{"formula": "rhombohedral Ni3AgAu2In6", "sg": "R-3", "case": "+4.5% biaxial strain in the (0001) plane", "xc": "PBEsol", "cell volume per atom [Å³ per atom]": 20.5}
{"formula": "indium antimonide (InSb)", "case": "at 3 GPa", "xc": "B1WC", "calculated minimum direct energy gap [eV]": 0.704, "measured": "InSb (sphalerite, F-43m) at ambient pressure: band gap 0.18 eV (at Γ)"}
{"formula": "tetragonal HfZrRu2Bi2", "sg": "P-4m2", "xc": "HSE06", "compression modulus [GPa]": 142}
{"formula": "trigonal Bi4As2Se3", "sg": "P-3m1", "case": "-2% uniaxial strain along [1-100]", "xc": "SevenNet-l3i5+D3(BJ) (machine-learned potential)", "energy difference ΔE with respect to the unstrained lattice [meV per atom]": 1.534, "longitudinal stress in uniaxial tension (+) or compression (−) [GPa]": -0.890}